First-principles data

[one-shot HSE06 on r2SCAN+rVV10 orbitals and geometries] free-standing (100) slab of monoclinic (P21/c) ZrO₂ with 6 cation layers, with 2 adsorbed HF per face in a 28 Å² surface unit cell (remark: not checked against measurements): E_surf (mean of both faces, relative to the crystal and free HF at 0 K) = -0.71 J m⁻², E_rel w.r.t. monoclinic P21/c bulk and HF(g) at 0 K = -205.8 meV per cation, integral adsorption energy per HF, starting from the uncovered film (negative for exothermic uptake) = -2.023 eV
[one-shot HSE06 on r2SCAN+rVV10 orbitals and geometries] free-standing (100) slab of cubic (Fm-3m) HfO₂ with 6 cation layers, bare surfaces, constrained to its original symmetry (remark: not checked against measurements; keeps its phase only while its symmetry is held): E_surf (mean of both faces) = 2.51 J m⁻², E_rel (reference: bulk monoclinic P21/c) = 901.7 meV per cation
[one-shot HSE06 on r2SCAN+rVV10 orbitals and geometries] free-standing Hf₀.₅Zr₀.₅O₂ slab (parent phase: non-polar orthorhombic Pbcn, orientation: (100), cation layers: 8), indices based on a 4.9 × 5.7 × 5.2 Å unit cell, layered Hf/Zr ordering, bare surfaces (remark: not checked against measurements): E_surf (mean of both faces) = 1.89 J m⁻², E_rel (reference: bulk monoclinic P21/c) = 518.4 meV per cation, E_rel of the parent crystal (reference: bulk monoclinic P21/c) = 82.2 meV per cation
[rev-vdW-DF2] NbSi2 [P6422], (10-10) surface, outer planes as cut: Si2/Nb/Si2/Si at depths of 0.0/0.7/1.3/2.0 Å (remark: not checked against measurements): E_surf (at mid-range chemical potentials) = 2.43 J m⁻², E_surf (Si-poor limit) = 2.52 J m⁻², E_surf (Si-rich limit) = 2.34 J m⁻²
[rev-vdW-DF2] tetragonal ZrAl₃ [I4/mmm], (001) surface, outer planes as cut: Al2/Al/Zr/Al2 at depths of 0.0/2.2/2.3/4.3 Å, axes: 4.0 × 4.0 × 17.3 Å (remark: not checked against measurements): E_surf (at mid-range chemical potentials) = 1.56 J m⁻², E_surf (Al-poor limit) = 1.74 J m⁻², E_surf (Al-rich limit) = 1.38 J m⁻²
[PBEsol on r2SCAN+rVV10 geometries] freestanding anatase-phase (I41/amd) TiO₂ nanosheet with (112) faces and 6 cation layers, lateral cell dimensions optimized, as-cut areas used, no adsorbates (remark: not checked against measurements): E_surf (mean of both faces) = 0.87 J m⁻², absolute difference in E_vac between the top and bottom surfaces = 0.00 eV
[LDA on rescaled PBEsol geometries] cubic RuAl [Pm3̄m], (3 1̄ 1) facet, unreconstructed, vicinal to Al-ended (100), second lowest-energy edge termination in PBEsol at midway chemical potentials, whose least coordinated atom is Al with 4 neighbours, with 1 more Al atom per period than the crystal and its terraces would have (remark: not checked against measurements): E_surf (chemical potentials midway between the pure elements' limits) = 2.30 J m⁻²
[r2SCAN+rVV10 on rescaled PBEsol geometries] MoSi₂, (4 3 1̄) facet, C11b structure, unreconstructed, vicinal to (110), third lowest-energy edge termination in PBEsol at midway chemical potentials, whose least coordinated atom is Mo with 5 neighbours, with 1 fewer Si atom per period than the crystal and its terraces would have (remark: not checked against measurements): E_surf (chemical potentials midway between the pure elements' limits) = 2.93 J m⁻²